solid Hf(C9H18NO)3(NMe2) (C9H18NO has SMILES CC(C)(C)N=C([O-])C(C)(C)C), molecular crystal, P21/c, Z = 4 per primitive cell, hypothetical packing taken from the Zr analogue, ordered model of a disordered structure by PBE0-D4//rev-vdW-DF2 (remark: the same calculation in rev-vdW-DF2 missed its lab check on differences between like compounds) → magnitude of the static lattice energy (vibrations neglected) 123.2 kJ/mol, sublimation enthalpy at 298 K, estimated as the static lattice energy magnitude minus 2RT 118.2 kJ/mol, D4 contribution to ΔE_sub (static) 151.5 kJ/mol
non-crystalline InGaZnO₄ formed by cooling at 3 kelvin per picosecond, Ga atom (bonded to 4 O; 3.88 Å from the defect) at interstitial H (charge +1; as a hydroxyl; nearest metals Zn at 2.4 Å, In at 2.6 Å, In at 2.7 Å, Zn at 2.9 Å and Zn at 3.0 Å) by HSE06 on r2SCAN geometries (remark: such values missed their lab check; a learned potential made the glass) → quadrupole interaction constant C_Q of the ⁷¹Ga nucleus 10.5 MHz
asymmetric 45.0° grain boundary (4 -4 1)/(-1 -14 10) (Σ99) in CsCl-type NiAl by r²SCAN (remark: not checked against measurements) → γ_GB 1.38 J m⁻²
clean (111) surface of platinum, reaction Ru(dmbd)(CO)3 → Ru(dmbd)(CO)2* + CO* (Ru(dmbd)(CO)3 = tricarbonyl(2,3-dimethylbutadiene)ruthenium), slab cell with a surface area of 1.07 nm² by optB88-vdW//r2SCAN+rVV10 (remark: r2SCAN+rVV10 missed its lab check on barriers; its electronic state is in doubt; the adsorbed molecule has a nearly broken bond) → ΔE‡ (from the adsorbed state) 0.17 eV